Calculated properties

When an O atom (bonded to 2 In and 1 Ga; 2.88 Å from the defect) at an O vacancy holding one H (charge -1; as H on metal; the missing O was bonded to 3 In and 1 Ga; nearest metals In at 1.6 Å, In at 1.8 Å, In at 2.2 Å, Zn at 3.5 Å and Ga at 3.6 Å) in glassy InGaZnO<sub>4</sub> is calculated with DFT-r2SCAN (remark: such values missed their lab check; a learned potential made the glass; metals trap two of the electrons, and in HSE06 such forms are almost never as stable as charge +1), the quadrupole coupling C_Q of ¹⁷O is 4.06 MHz and the field-gradient asymmetry η is 0.15.